DFT results

WOCl3 (P42/mnm) | r²SCAN+rVV10//rev-vdW-DF2 (remark: not checked against measurements; has imaginary modes) | E_form (from solid W and O₂ gas and Cl₂ gas) -1.49 eV atom⁻¹
Ta(HCl)(NH) adsorbed on (10-11)-oriented ε-TaN terminated by nitrogen atoms | rev-vdW-DF2 (remark: some starts fell apart, so it may be short-lived) | nearest surface N distance from adsorbate Ta 2.03 Å | shortest tantalum-tantalum bond from adsorbate to surface 2.85 Å | nearest surface Ta distance from adsorbate N 2.13 Å | d_Ta–Cl of the adsorbed species 2.69 Å | d_Cl–H of the adsorbed species 1.34 Å | d_Ta–N of the adsorbed species 1.94 Å